silica (SiO2) (I-42d, no. 122), uniaxial [110] strain of +1% | non-SCC DFTB (tight binding) | strain energy per atom: 0.213 meV atom⁻¹ | longitudinal stress in uniaxial tension (+) or compression (−): 0.486 GPa
chalcopyrite CuAlS2 (I-42d), +3% uniaxial strain along [001] | DFT (r2SCAN) | strain energy per atom: 3.485 meV atom⁻¹ | longitudinal stress in uniaxial tension (+) or compression (−): 2.100 GPa